Computed values

formula; symmetry; method; remark; bulk modulus [GPa]
ordered Y2S0.5Te2.5; No. 12; MACE-MPA-0 (machine-learned potential); -; 29
Ga3Al3P4N2; No. 156; HSE06; -; 108
RhPd4Zn5; No. 123; MACE-MPA-0 (machine-learned potential); -; 136
KTlHg2Sb2; No. 164; r²SCAN; -; 24
In3Al2N3P2; No. 8; PET-OMat-S (machine-learned potential); -; 101
SrCaMgH6; P3m1; PET-MAD-S 1.6 (machine-learned potential); -; 49
WCrMn; Imma; PET-OMat-S (machine-learned potential); -; 243
Cd6Cu; No. 148; PBEsol; doubtful: it relaxed to a cell whose proportions differ from the given one's by over 8%; 61